## ilmenite LiNbO3
r²SCAN results
static dielectric constant κ: 22
expt.: LiNbO3 (R3c): static permittivity 28 (single crystal, along polar axis)

## MgAuF6 in R-3, no. 148
r2SCAN and HSE06 results
static dielectric constant κ: 5

## α-Ca(BH4)2 in Fddd, no. 70
r²SCAN results
remark: has imaginary modes
static dielectric constant κ: 6

## LaY7O12 in C2/c
r²SCAN results
static dielectric constant κ: 14